compound & space group & theory & remark & electron mean free path λ along a at 295 K, from the ρλ product and the phonon-limited resistivity [nm] & electron mean free path λ along b at 295 K, from the ρλ product and the phonon-limited resistivity [nm] & λ$_c$ at 295 K, electron mean free path from (ρλ)_c/ρ$_{ph}$,c [nm] & current-weighted average electronic mean free path in the a direction at 295 K [nm] & current-weighted electron MFP along b at 295 K [nm] & c-axis electron mean free path at 295 K (current-weighted average) [nm] \\
\hline
WPt2 & Immm & r2SCAN + Boltzmann transport & this method missed its lab check & 5.54 & 5.73 & 5.26 & 7.53 & 6.15 & 6.11 \\